formula  space group  theory  remark  net moment [μB per atom]  experimental value
MnGa4  Im-3m  DFT-LDA  in its own antiferromagnetic order  0.0  -
EuO  #225  BLYP  -  3.5  saturation moment per atom = 3.4 μB (ground state)
Eu3In2P4  Pnnm  optB88-vdW  -  2.3  -
Ni<sub>2</sub>Ti<sub>4</sub>O  #227  optB88-vdW  -  0.1  -
Magnéli phase Ti<sub>4</sub>O<sub>7</sub>  -  r2SCAN meta-GGA  in its own antiferromagnetic order  0.0  -
Magnéli phase W<sub>18</sub>O<sub>49</sub>  -  r2SCAN0  -  0.0  -
β-FeSe  #129  PBE0  in its own antiferromagnetic order  0.0  -
SnMn<sub>3</sub>  #194  r2SCAN meta-GGA  in its own antiferromagnetic order  0.0  -